{"formula": "elementary step Ti(CH3C(CH2)CH3)(CH3)Cl2* → Ti(CH3)Cl2* + CH3C(CH2)CH3* over γ-TiAl(110) with Al termination", "xc": "RPBE//rev-vdW-DF2", "remark": "no saddle, as the path falls straight to the products; the top lies below the separated reactants or products", "energy of the proposed path's top above the adsorbed reactant [eV]": -0.36}
{"formula": "the reaction Co(Me-amd)2* → Co(Me-amd)* + Me-amd* on Si-terminated CoSi2(111)", "case": "Me-amd: N,N'-dimethylacetamidinate", "xc": "r2SCAN+rVV10//rev-vdW-DF2", "remark": "the same calculation in rev-vdW-DF2 missed its lab check; may be bound too weakly, as this method favours another spin; no saddle, as the path falls straight to the products; the top lies below the separated reactants or products", "energy of the proposed path's top above the adsorbed reactant [eV]": -0.01, "energy of the proposed path's top relative to the gas-phase reactant [eV]": -4.22}
{"formula": "loss of one H atom from adsorbed SiH3Cl to the Mo(110) surface, leaving SiH2Cl* and H*", "xc": "optB88-vdW//rev-vdW-DF2", "remark": "the same calculation in rev-vdW-DF2 missed its lab check; it probably has a faster way to split; no saddle, as the path falls straight to the products", "energy of the proposed path's top above the adsorbed reactant [eV]": 0.01, "energy of the proposed path's top relative to the gas-phase reactant [eV]": -2.32}
{"formula": "splitting of surface-bound Ir(CH3C(CH2)CH3)(CO)3 into Ir(CO)3 and CH3C(CH2)CH3 adsorbates on the aluminum/iridium-terminated (110) face of IrAl", "xc": "optB88-vdW//rev-vdW-DF2", "remark": "the same calculation in rev-vdW-DF2 missed its lab check; no saddle, and the path may rise further", "energy of the proposed path's top above the adsorbed reactant [eV]": 0.10}